hybrid DFT (HSE06) run on tetragonal HfO2, cobalt-for-hafnium substitution, 25% Co-doped finished: lattice constant a = 3.537 Å, lattice constant c = 5.213 Å, mean distance from the doped site to its 4 nearest neighbours = 1.801 Å, change in volume per atom = -1.670 %
DFT (r2SCAN) run on KNaLi2S2 (P4mm, tetragonal) finished: lattice constant a = 4.165 Å, lattice constant c = 6.854 Å
DFT (r2SCAN) run on Nb4AlC3 MAX phase, iron-for-aluminum substitution, 16.7% Fe-doped finished: lattice constant a = 3.141 Å, lattice constant c = 24.27 Å, mean distance from the doped site to its 12 nearest neighbours = 3.010 Å, change in volume per atom = -0.150 %
DFT (r2SCAN) run on CoPtNiSi6 (P3m1) finished: lattice constant a = 3.838 Å, lattice constant c = 9.685 Å
DFT (r2SCAN) run on ScTiCu4Al2 (Fddd), Lu substituting for Sc, 1 in 4 finished: lattice constant a = 8.602 Å, lattice constant b = 8.607 Å, lattice constant c = 12.18 Å, mean distance from the doped site to its 14 nearest neighbours = 2.867 Å, change in volume per atom = 0.946 %
DFT (r2SCAN) run on Sn7Ge2Si7 (P2), Sb substituting for Sn (site 4 of 5), 1 in 14 finished: lattice constant a = 5.981 Å, lattice constant b = 6.000 Å, lattice constant c = 11.87 Å, mean distance from the doped site to its 4 nearest neighbours = 2.625 Å, change in volume per atom = 0.430 %
DFT (PBEsol) run on Ga2AlN2P (P3m1, trigonal), indium-for-gallium substitution (next to 4 N), substituted fraction x = 1/8 finished: lattice constant a = 3.382 Å, lattice constant c = 8.535 Å, mean distance from the doped site to its 4 nearest neighbours = 2.168 Å, change in volume per atom = 2.562 %
DFT (r2SCAN) run on K4CdBr6 (R-3c, rhombohedral) finished: lattice constant a = 12.76 Å, lattice constant c = 15.67 Å
DFT (r2SCAN) run on Pb3ZnSTe3 (Amm2, orthorhombic), bromine-for-sulfur substitution, substituted fraction x = 1/4 finished: lattice constant a = 4.484 Å, lattice constant b = 11.96 Å, lattice constant c = 9.832 Å, mean distance from the doped site to its 4 nearest neighbours = 3.078 Å, change in volume per atom = 1.194 %
DFT (r2SCAN) run on SbSeCl, sulfur-for-chlorine substitution in a sheet, substituted fraction x = 1/12 finished: lattice constant a = 4.023 Å, height between the outermost atoms = 3.492 Å, mean distance from the doped site to its 3 nearest neighbours = 2.620 Å, change in area per atom = 0.859 %
DFT (r2SCAN) run on LaInAl (P31m, trigonal), germanium-for-indium substitution, substituted fraction x = 1/9 finished: lattice constant a = 7.737 Å, lattice constant c = 4.557 Å, mean distance from the doped site to its 4 nearest neighbours = 2.990 Å, change in volume per atom = -0.661 %
DFT (PBEsol) run on EuLaI4 (C2/c, monoclinic), titanium-for-europium substitution, substituted fraction x = 1/4 finished: lattice constant a = 10.01 Å, lattice constant b = 14.56 Å, lattice constant c = 7.363 Å, mean distance from the doped site to its 8 nearest neighbours = 3.320 Å, change in volume per atom = -1.857 %